| Compound | Symmetry | Method | Theoretical density [g cm⁻³] | E_compound − E_competing phases [meV/atom] | Cohesive energy Ec [eV atom⁻¹] | DOS at EF [per eV per atom] |
|---|---|---|---|---|---|---|
| NaPt | P4/mmm | DFT (r2SCAN) | 10.62 | 148 | 3.56 | 0.42 |